Formula  Space group  Case  Method  Remark  Surface energy [J/m²]
Cs5HF4  I4/m  (110) surface plane, t_film = 20.1 Å  DFT-PBEsol  -  0.19
WSi2C3  Imm2  (010) surface plane, t_film = 4.8 Å  BLYP  doubtful: it includes the strain energy of another functional's geometry  1.46